Calculated properties

amorphous InGaZnO4 generated with a cooling rate of 270 K/ps, O atom (neighbours Zn at 1.98 Å (which has 4 O), Zn at 1.99 Å (5 O), In at 2.04 Å (4 O), Zn at 2.18 Å (4 O); 3.21 Å from the defect) at an O vacancy (charge +2; the missing O was bonded to 2 In and 1 Ga; nearest metals Ga at 1.9 Å, In at 2.4 Å, In at 2.6 Å, Ga at 3.5 Å and Ga at 3.5 Å), 1 eV broadening, energy scale calibrated to ZnO's measured peak by r²SCAN with half a core hole (remark: such values missed their lab check; a learned potential made the glass) -> onset of the O K-edge absorption (where the cross-section reaches 0.25 Mb) 530.44 eV, centroid of the O K-edge absorption (over 528 to 548 eV) 538.66 eV, peak energy of the O K-edge absorption (1st of 4 peaks) 534.9 eV, peak energy of the O K-edge absorption (2nd of 4 peaks) 537.8 eV, peak energy of the O K-edge absorption (3rd of 4 peaks) 540.8 eV, peak energy of the O K-edge absorption (4th of 4 peaks) 544.1 eV